Simulation summary

When an ordered monolayer of the alcohol C12H26O (R-OH → RO* + ½ H2, R = dodecyl) on clean tungsten (110) surface (4.04 molecules per square nanometre, with 2 in the computational cell) is calculated with rev-vdW-DF2 (remark: this kind of calculation missed its lab check; such tilts were far too large), the mean chain tilt from the substrate normal is 45 deg.

We ran rev-vdW-DF2 on an ordered monolayer of the phosphonic acid C12H11O3P (R-PO(OH)2 → RPO3H* + H*, R = biphenyl-4-yl, H* on a surface anion) on bare α-Al2O3(0001) (3.41 molecules per nm², 2 per cell) (remark: this kind of calculation missed its lab check; such tilts were far too large; protons moved, so the layer isn't quite the equation's product; includes a rearrangement of the surface) and found that its mean chain tilt from the substrate normal is 34 deg.

When an ordered monolayer of the phosphonic acid C10H6F17O3P (R-PO(OH)2 → RPO3H* + H*, R = 1H,1H,2H,2H-perfluorodecyl, H* on a surface anion) on bare monoclinic ZrO2(-111) (3.38 molecules per nm², 3 per cell) is calculated with rev-vdW-DF2 (remark: this kind of calculation missed its lab check; such tilts were far too large; protons moved, so the layer isn't quite the equation's product), the mean chain tilt from the substrate normal is 34.7 deg.

When an ordered monolayer of the carboxylic acid C13H26O2 (R-COOH → RCOO* + H*, R = dodecyl, H* on a surface anion) on clean (-111) surface of monoclinic HfO<sub>2</sub> (4.58 molecules per square nanometre, with 2 in the computational cell) is calculated with rev-vdW-DF2 (remark: this kind of calculation missed its lab check; such tilts were far too large), the mean chain tilt from the substrate normal is 42 deg.

When an ordered monolayer of the alkene C10H20 (Si-H* + R-CH=CH2 → Si-CH2CH2R*, R = octyl) on Si(111) with a full monolayer of atomic H in atop positions (3.13 molecules per square nanometre, with 2 in the computational cell) is calculated with rev-vdW-DF2 (remark: this kind of calculation missed its lab check; such tilts were far too large), the mean chain tilt from the substrate normal is 56 deg.

We ran rev-vdW-DF2 on an ordered monolayer of the phosphonic acid C12H27O3P (R-PO(OH)2 → RPO3H* + ½ H2, R = dodecyl) on clean copper (111) surface (5.21 molecules per square nanometre, with 2 in the computational cell) (remark: this kind of calculation missed its lab check; such tilts were far too large) and found that its mean chain tilt from the substrate normal is 29.5 deg.

We ran rev-vdW-DF2 on an ordered monolayer of the phosphonic acid C7H9O3P (R-PO(OH)2 → RPO3H* + H*, R = benzyl, H* on a surface anion) on bare wurtzite ZnO(10-10) (2.39 molecules per nm², 2 per cell) (remark: this kind of calculation missed its lab check; such tilts were far too large; protons moved, so the layer isn't quite the equation's product) and found that its mean chain tilt from the substrate normal is 82.5 deg.

When an ordered monolayer of the thiol C4H10S (R-SH → RS* + ½ H2, R = butyl) on clean rhodium (111) surface (4.6 molecules per square nanometre, with 2 in the computational cell) is calculated with rev-vdW-DF2 (remark: this kind of calculation missed its lab check; such tilts were far too large), the mean chain tilt from the substrate normal is 36.5 deg.

We ran rev-vdW-DF2 on an ordered monolayer of the thiol C18H38S (R-SH → RS* + H*, R = octadecyl, H* on a surface anion) on pristine anatase TiO<sub>2</sub>(101) (3.45 molecules per square nanometre, with 2 in the computational cell) (remark: this kind of calculation missed its lab check; such tilts were far too large; protons moved, so the layer isn't quite the equation's product) and found that its mean chain tilt from the substrate normal is 53 deg.

We ran rev-vdW-DF2 on an ordered monolayer of the thiol C12H23F3S (R-SH → RS* + H*, R = 12,12,12-trifluorododecyl, H* on a surface anion) on pristine (111) face of Cu<sub>2</sub>O (2.15 molecules per square nanometre, with 2 in the computational cell) (remark: this kind of calculation missed its lab check; such tilts were far too large; a non-stoichiometric surface may be more stable; includes a rearrangement of the surface) and found that its mean chain tilt from the substrate normal is 67.5 deg.

We ran rev-vdW-DF2 on an ordered monolayer of the thiol C12H10S (R-SH → RS* + ½ H2, R = biphenyl-4-yl) on pristine (100) face of TiN (3.2 molecules per square nanometre, with 2 in the computational cell) (remark: this kind of calculation missed its lab check; such tilts were far too large) and found that its mean chain tilt from the substrate normal is 49 deg.

When an ordered monolayer of the carboxylic acid C19H38O2 (R-COOH → RCOO* + ½ H2, R = octadecyl) on bare Au(111) (3.92 molecules per nm², 2 per cell) is calculated with rev-vdW-DF2 (remark: this kind of calculation missed its lab check; such tilts were far too large; without the herringbone reconstruction), the mean chain tilt from the substrate normal is 50 deg.

We ran rev-vdW-DF2 on an ordered monolayer of the thiol C4H10S (R-SH → RS* + H*, R = butyl, H* on a surface anion) on clean (001) surface of monoclinic WO<sub>3</sub> (3.69 molecules per square nanometre, with 2 in the computational cell) (remark: this kind of calculation missed its lab check; such tilts were far too large; protons moved, so the layer isn't quite the equation's product) and found that its mean chain tilt from the substrate normal is 34.5 deg.

When an ordered monolayer of the alkyne C8H6 (R-C≡CH → RCC* + ½ H2, R = phenyl) on clean ruthenium (0001) surface (4.54 molecules per square nanometre, with 2 in the computational cell) is calculated with rev-vdW-DF2 (remark: this kind of calculation missed its lab check; such tilts were far too large), the mean chain tilt from the substrate normal is 17.5 deg.

We ran rev-vdW-DF2 on an ordered monolayer of the thiol C8H18S (R-SH → RS* + ½ H2, R = octyl) on clean silver (111) surface (3.97 molecules per square nanometre, with 2 in the computational cell) (remark: this kind of calculation missed its lab check; without the metal adatoms that real thiolates bind; such tilts were far too large) and found that its mean chain tilt from the substrate normal is 49 deg.

We ran rev-vdW-DF2 on an ordered monolayer of the amine C6H7N (R-NH2 → RNH2*, R = phenyl) on clean molybdenum (110) surface (4.77 molecules per square nanometre, with 2 in the computational cell) (remark: this kind of calculation missed its lab check; such tilts were far too large) and found that its mean chain tilt from the substrate normal is 34 deg.

When an ordered monolayer of the aminosilane C12H29NSi (O-H* + R-SiMe2(NMe2) → O-SiMe2R* + HNMe2, R = octyl) on OH-terminated α-quartz SiO<sub>2</sub>(0001) with 9.7 geminal OH groups per nm² (2.44 molecules per square nanometre, with 2 in the computational cell) is calculated with rev-vdW-DF2 (remark: this kind of calculation missed its lab check; such tilts were far too large), the mean chain tilt from the substrate normal is 61.5 deg.

When an ordered monolayer of the phosphonic acid C6H7O3P (R-PO(OH)2 → RPO3* + H2, R = phenyl) on clean cobalt (0001) surface (3.81 molecules per square nanometre, with 2 in the computational cell) is calculated with rev-vdW-DF2 (remark: this kind of calculation missed its lab check; such tilts were far too large), the mean chain tilt from the substrate normal is 9 deg.

We ran rev-vdW-DF2 on an ordered monolayer of the thiol C18H38S (R-SH → RS* + ½ H2, R = octadecyl) on clean iridium (111) surface (4.49 molecules per square nanometre, with 2 in the computational cell) (remark: this kind of calculation missed its lab check; such tilts were far too large) and found that its mean chain tilt from the substrate normal is 39.5 deg.